Simulation summary

free pair of neutral rubidium and thallium atoms, in the lowest electronic state located; scalar-relativistic r2SCAN; gap from the lowest to the next electron configuration found with the atoms 0.35 Å apart: 0.90 eV; gap from the lowest to the next electron configuration found with the atoms 0.45 Å apart: 0.27 eV; gap from the lowest to the next electron configuration found with the atoms 0.5 Å apart: 0.17 eV; gap from the lowest to the next electron configuration found with the atoms 0.6 Å apart: 0.52 eV; gap from the lowest to the next electron configuration found with the atoms 0.7 Å apart: 0.70 eV; gap from the lowest to the next electron configuration found with the atoms 2 Å apart: 0.96 eV
free pair of neutral helium and molybdenum atoms, in the lowest electronic state located; scalar-relativistic r2SCAN; gap from the lowest to the next electron configuration found with the atoms 0.3 Å apart: 0.66 eV; gap from the lowest to the next electron configuration found with the atoms 0.35 Å apart: 0.50 eV; gap from the lowest to the next electron configuration found with the atoms 0.4 Å apart: 0.17 eV; gap from the lowest to the next electron configuration found with the atoms 0.45 Å apart: 0.09 eV; gap from the lowest to the next electron configuration found with the atoms 0.5 Å apart: 0.27 eV; gap from the lowest to the next electron configuration found with the atoms 0.6 Å apart: 0.41 eV
an isolated pair of neutral Nb and Pt atoms, lowest electronic state found; scalar-relativistic r2SCAN; gap from the lowest to the next electron configuration found with the atoms 0.9 Å apart: 0.05 eV; gap from the lowest to the next electron configuration found with the atoms 1 Å apart: 0.24 eV; gap from the lowest to the next electron configuration found with the atoms 1.1 Å apart: 0.37 eV; gap from the lowest to the next electron configuration found with the atoms 1.2 Å apart: 0.01 eV; gap from the lowest to the next electron configuration found with the atoms 1.3 Å apart: 0.07 eV; gap from the lowest to the next electron configuration found with the atoms 1.4 Å apart: 0.44 eV
an isolated pair of neutral Co and Rb atoms, lowest electronic state found; scalar-relativistic r2SCAN; gap from the lowest to the next electron configuration found with the atoms 0.3 Å apart: 0.91 eV; gap from the lowest to the next electron configuration found with the atoms 0.4 Å apart: 0.55 eV; gap from the lowest to the next electron configuration found with the atoms 0.45 Å apart: 0.93 eV; gap from the lowest to the next electron configuration found with the atoms 0.5 Å apart: 0.48 eV; gap from the lowest to the next electron configuration found with the atoms 0.6 Å apart: 0.49 eV; gap from the lowest to the next electron configuration found with the atoms 1.5 Å apart: 0.62 eV
free pair of neutral calcium and selenium atoms, in the lowest electronic state located; scalar-relativistic r2SCAN; gap from the lowest to the next electron configuration found with the atoms 1 Å apart: 0.21 eV; gap from the lowest to the next electron configuration found with the atoms 1.1 Å apart: 0.84 eV; gap from the lowest to the next electron configuration found with the atoms 1.2 Å apart: 0.39 eV; gap from the lowest to the next electron configuration found with the atoms 1.3 Å apart: 0.14 eV; gap from the lowest to the next electron configuration found with the atoms 1.5 Å apart: 0.06 eV; gap from the lowest to the next electron configuration found with the atoms 1.6 Å apart: 0.41 eV
free pair of neutral tantalum and tungsten atoms, in the lowest electronic state located; scalar-relativistic r2SCAN; gap from the lowest to the next electron configuration found with the atoms 1.8 Å apart: 0.55 eV; gap from the lowest to the next electron configuration found with the atoms 2 Å apart: 0.15 eV
free pair of neutral nitrogen and sodium atoms, in the lowest electronic state located; scalar-relativistic r2SCAN; gap from the lowest to the next electron configuration found with the atoms 0.2 Å apart: 0.56 eV; gap from the lowest to the next electron configuration found with the atoms 0.25 Å apart: 0.45 eV; gap from the lowest to the next electron configuration found with the atoms 0.3 Å apart: 0.50 eV; gap from the lowest to the next electron configuration found with the atoms 0.35 Å apart: 0.52 eV; gap from the lowest to the next electron configuration found with the atoms 0.4 Å apart: 0.36 eV; gap from the lowest to the next electron configuration found with the atoms 0.45 Å apart: 0.17 eV
an isolated pair of neutral Ga and Os atoms, lowest electronic state found; scalar-relativistic r2SCAN; gap from the lowest to the next electron configuration found with the atoms 1.6 Å apart: 0.42 eV; gap from the lowest to the next electron configuration found with the atoms 1.8 Å apart: 0.07 eV; gap from the lowest to the next electron configuration found with the atoms 2 Å apart: 0.18 eV; gap from the lowest to the next electron configuration found with the atoms 2.2 Å apart: 0.57 eV
an isolated pair of neutral Cl and Tl atoms, lowest electronic state found; scalar-relativistic r2SCAN; gap from the lowest to the next electron configuration found with the atoms 0.3 Å apart: 0.89 eV; gap from the lowest to the next electron configuration found with the atoms 0.35 Å apart: 0.09 eV; gap from the lowest to the next electron configuration found with the atoms 0.4 Å apart: 0.57 eV; gap from the lowest to the next electron configuration found with the atoms 0.45 Å apart: 0.93 eV; gap from the lowest to the next electron configuration found with the atoms 0.5 Å apart: 0.04 eV; gap from the lowest to the next electron configuration found with the atoms 0.6 Å apart: 0.42 eV
free pair of neutral fluorine and mercury atoms, in the lowest electronic state located; scalar-relativistic r2SCAN; gap from the lowest to the next electron configuration found with the atoms 0.8 Å apart: 0.58 eV; gap from the lowest to the next electron configuration found with the atoms 0.9 Å apart: 0.72 eV; gap from the lowest to the next electron configuration found with the atoms 1 Å apart: 0.65 eV; gap from the lowest to the next electron configuration found with the atoms 1.1 Å apart: 0.32 eV
free pair of neutral gallium and cesium atoms, in the lowest electronic state located; scalar-relativistic r2SCAN; gap from the lowest to the next electron configuration found with the atoms 0.3 Å apart: 0.62 eV; gap from the lowest to the next electron configuration found with the atoms 0.35 Å apart: 0.69 eV; gap from the lowest to the next electron configuration found with the atoms 0.4 Å apart: 0.64 eV; gap from the lowest to the next electron configuration found with the atoms 0.45 Å apart: 0.50 eV; gap from the lowest to the next electron configuration found with the atoms 0.6 Å apart: 0.38 eV; gap from the lowest to the next electron configuration found with the atoms 0.7 Å apart: 0.03 eV
free pair of neutral zinc and bismuth atoms, in the lowest electronic state located; scalar-relativistic r2SCAN; gap from the lowest to the next electron configuration found with the atoms 0.4 Å apart: 0.80 eV; gap from the lowest to the next electron configuration found with the atoms 0.45 Å apart: 0.06 eV; gap from the lowest to the next electron configuration found with the atoms 0.5 Å apart: 0.68 eV; gap from the lowest to the next electron configuration found with the atoms 0.6 Å apart: 0.53 eV; gap from the lowest to the next electron configuration found with the atoms 0.7 Å apart: 0.89 eV; gap from the lowest to the next electron configuration found with the atoms 1.1 Å apart: 0.40 eV
free pair of neutral potassium and vanadium atoms, in the lowest electronic state located; scalar-relativistic r2SCAN; gap from the lowest to the next electron configuration found with the atoms 1.6 Å apart: 0.56 eV; gap from the lowest to the next electron configuration found with the atoms 1.8 Å apart: 0.15 eV; gap from the lowest to the next electron configuration found with the atoms 2 Å apart: 0.11 eV; gap from the lowest to the next electron configuration found with the atoms 2.2 Å apart: 0.06 eV; gap from the lowest to the next electron configuration found with the atoms 2.4 Å apart: 0.14 eV; gap from the lowest to the next electron configuration found with the atoms 2.6 Å apart: 0.25 eV
free pair of neutral yttrium and iridium atoms, in the lowest electronic state located; scalar-relativistic r2SCAN; gap from the lowest to the next electron configuration found with the atoms 0.8 Å apart: 0.22 eV; gap from the lowest to the next electron configuration found with the atoms 0.9 Å apart: 0.77 eV; gap from the lowest to the next electron configuration found with the atoms 1 Å apart: 0.94 eV; gap from the lowest to the next electron configuration found with the atoms 1.1 Å apart: 0.94 eV; gap from the lowest to the next electron configuration found with the atoms 1.2 Å apart: 0.93 eV; gap from the lowest to the next electron configuration found with the atoms 1.3 Å apart: 0.97 eV
free pair of neutral bromine and hafnium atoms, in the lowest electronic state located; scalar-relativistic r2SCAN; gap from the lowest to the next electron configuration found with the atoms 0.4 Å apart: 0.65 eV; gap from the lowest to the next electron configuration found with the atoms 0.45 Å apart: 0.10 eV; gap from the lowest to the next electron configuration found with the atoms 0.5 Å apart: 0.27 eV; gap from the lowest to the next electron configuration found with the atoms 1 Å apart: 0.04 eV; gap from the lowest to the next electron configuration found with the atoms 1.2 Å apart: 0.85 eV; gap from the lowest to the next electron configuration found with the atoms 1.3 Å apart: 0.37 eV
free pair of neutral iron and indium atoms, in the lowest electronic state located; scalar-relativistic r2SCAN; gap from the lowest to the next electron configuration found with the atoms 2.2 Å apart: 0.35 eV; gap from the lowest to the next electron configuration found with the atoms 2.4 Å apart: 0.24 eV
free pair of neutral sulfur and nickel atoms, in the lowest electronic state located; scalar-relativistic r2SCAN; gap from the lowest to the next electron configuration found with the atoms 0.2 Å apart: 0.62 eV; gap from the lowest to the next electron configuration found with the atoms 0.8 Å apart: 0.71 eV; gap from the lowest to the next electron configuration found with the atoms 0.9 Å apart: 0.14 eV; gap from the lowest to the next electron configuration found with the atoms 1 Å apart: 0.52 eV; gap from the lowest to the next electron configuration found with the atoms 1.1 Å apart: 0.27 eV; gap from the lowest to the next electron configuration found with the atoms 1.2 Å apart: 0.80 eV
free pair of neutral calcium and bromine atoms, in the lowest electronic state located; scalar-relativistic r2SCAN; gap from the lowest to the next electron configuration found with the atoms 0.45 Å apart: 0.36 eV; gap from the lowest to the next electron configuration found with the atoms 0.5 Å apart: 0.81 eV; gap from the lowest to the next electron configuration found with the atoms 0.6 Å apart: 0.30 eV; gap from the lowest to the next electron configuration found with the atoms 0.9 Å apart: 0.30 eV; gap from the lowest to the next electron configuration found with the atoms 1 Å apart: 0.86 eV; gap from the lowest to the next electron configuration found with the atoms 1.1 Å apart: 0.60 eV
free pair of neutral germanium and palladium atoms, in the lowest electronic state located; scalar-relativistic r2SCAN; gap from the lowest to the next electron configuration found with the atoms 1.8 Å apart: 0.54 eV; gap from the lowest to the next electron configuration found with the atoms 2 Å apart: 0.50 eV
an isolated pair of neutral Xe atoms, lowest electronic state found; scalar-relativistic r2SCAN; gap from the lowest to the next electron configuration found with the atoms 1.2 Å apart: 0.57 eV; gap from the lowest to the next electron configuration found with the atoms 1.3 Å apart: 0.46 eV; gap from the lowest to the next electron configuration found with the atoms 1.4 Å apart: 0.03 eV; gap from the lowest to the next electron configuration found with the atoms 1.5 Å apart: 0.54 eV; gap from the lowest to the next electron configuration found with the atoms 1.6 Å apart: 0.37 eV; gap from the lowest to the next electron configuration found with the atoms 1.8 Å apart: 0.33 eV
free pair of neutral yttrium and zirconium atoms, in the lowest electronic state located; scalar-relativistic r2SCAN; gap from the lowest to the next electron configuration found with the atoms 1.8 Å apart: 0.39 eV; gap from the lowest to the next electron configuration found with the atoms 2 Å apart: 0.10 eV; gap from the lowest to the next electron configuration found with the atoms 2.2 Å apart: 0.10 eV; gap from the lowest to the next electron configuration found with the atoms 2.4 Å apart: 0.01 eV
free pair of neutral rhodium and antimony atoms, in the lowest electronic state located; scalar-relativistic r2SCAN; gap from the lowest to the next electron configuration found with the atoms 0.35 Å apart: 0.80 eV; gap from the lowest to the next electron configuration found with the atoms 0.45 Å apart: 0.02 eV; gap from the lowest to the next electron configuration found with the atoms 0.5 Å apart: 0.14 eV; gap from the lowest to the next electron configuration found with the atoms 0.6 Å apart: 0.58 eV; gap from the lowest to the next electron configuration found with the atoms 0.7 Å apart: 0.90 eV; gap from the lowest to the next electron configuration found with the atoms 0.9 Å apart: 0.49 eV
free pair of neutral silicon and palladium atoms, in the lowest electronic state located; scalar-relativistic r2SCAN; gap from the lowest to the next electron configuration found with the atoms 1.4 Å apart: 0.08 eV; gap from the lowest to the next electron configuration found with the atoms 1.5 Å apart: 0.26 eV; gap from the lowest to the next electron configuration found with the atoms 1.6 Å apart: 0.37 eV; gap from the lowest to the next electron configuration found with the atoms 1.8 Å apart: 0.45 eV; gap from the lowest to the next electron configuration found with the atoms 2 Å apart: 0.40 eV
free pair of neutral xenon and thallium atoms, in the lowest electronic state located; scalar-relativistic r2SCAN; gap from the lowest to the next electron configuration found with the atoms 0.4 Å apart: 0.52 eV; gap from the lowest to the next electron configuration found with the atoms 0.45 Å apart: 0.19 eV; gap from the lowest to the next electron configuration found with the atoms 0.6 Å apart: 0.44 eV; gap from the lowest to the next electron configuration found with the atoms 0.7 Å apart: 0.27 eV; gap from the lowest to the next electron configuration found with the atoms 0.8 Å apart: 0.03 eV; gap from the lowest to the next electron configuration found with the atoms 0.9 Å apart: 0.20 eV